Computed values

r²SCAN+rVV10 predicts that Mo/Ru(0001) (single adatom, 1.5% biaxial compression) (remark: not checked against measurements) has a ΔE_hop, easy direction of 0.590 eV.
PBEsol gives a single W adatom on Cu(100) under 3% of biaxial tension (remark: not checked against measurements; the adatom is metastable, as it's lower once it enters or rearranges the surface; functionals disagree on its spin) a ΔE_hop, easy direction of 0.899 eV and an activation barrier for atomic exchange between the adatom and the surface layer of 0.211 eV.
RPBE predicts that a Mo self-adatom on Mo(110) with 25 at.% Ni in the outermost layer (remark: not checked against measurements; the added element's arrangement is assumed) has a ΔE_hop, easy direction of 0.871 eV and an activation barrier for atomic exchange between the adatom and the surface layer of 1.149 eV.